DFT results

- C₂Hf₃N (space group P3̄m1, no. 164), (101̄0) surface, 5.6 Å film: vdW-DF-cx calculated energy gap 0.00 eV